ωB97M-V/SMD//B3LYP-D4 with no outer waters predicts that the uncharged aqueous species [HfCl4(H2O)2] (octahedral, S = 0) has a lowest Hf–Cl bond order (Wiberg) of 0.81, a max. WBI(Hf–Cl) of 0.91 and a Hf–O(water) Wiberg bond order of 0.36.